{"compound": "cyclo[C(CH2CH3)CCHCHCH] adsorbed on Ru(10-15)", "method": "rev-vdW-DF2", "d_min(C–Ru), adsorbate C to surface Ru [angstrom]": 2.03, "longest C-C bond length in the adsorbate [angstrom]": 1.52}